Task: estimate the transition-state theory on rev-vdW-DF2//r2SCAN+rVV10 (no better than guessing on published processes) result for the initial uptake of bis(ethylcyclopentadienyl)ruthenium after the inhibitor CF3COOH (100 Pa; a layer with a one-molecule gap in each cell wherever it stays) on bare Ru(0001) versus amorphous Si3N4 with 4.3 NH2 and 4.3 NH per nm² (precursor at 10 Pa) (remark: this method missed its lab check on sticking probabilities; first steps on ideal surfaces, not a film's selectivity; one patch of a glass that a learned potential made; the slab has a lower form; this approach missed its lab check on selectivity; uptake on Si3N4 may be too high).
Answer: log10 of the ratio of the uptake rate on Ru(0001) to that on Si₃N₄ at 150 °C 11.6